* (101)-oriented orthorhombic Pd2Se3 surface (No. 60): r2SCAN+rVV10 workfunction 5.3 eV
* (010)-oriented orthorhombic Mg3Ir2P2 surface (No. 63): r2SCAN workfunction 2.7 eV
* (010)-oriented orthorhombic La2Au3In5 surface (No. 36): r2SCAN workfunction 4.2 eV
* (010)-oriented orthorhombic YSn2 surface (No. 65): r2SCAN workfunction 4.4 eV
* Bi2SbSe4 (C2/m), (110) surface: r2SCAN+rVV10 workfunction 4.2 eV
* (10-12)-oriented trigonal La3Te2S surface (No. 164): r2SCAN+rVV10 workfunction 2.7 eV
* (10-10)-oriented rhombohedral Pt3Te2 surface (No. 155): r2SCAN workfunction 4.9 eV
* Nb6Si5 (Ibam), (010) surface: r2SCAN workfunction 4.4 eV